{"formula": "Zn2SrP", "sg": "No. 119", "xc": "DFT (r2SCAN)", "formation energy [eV/atom]": -0.50}
{"formula": "Ag2SiTe3", "sg": "No. 14", "xc": "DFT (PBEsol)", "remark": "without LO-TO splitting", "highest zone-center phonon frequency [cm-1]": 368}